First-principles data

## Mo3NbSe6Te2 (#156)
rVV10 results
density of states within about 0.4 eV of the Fermi level: 0.282 states/eV per atom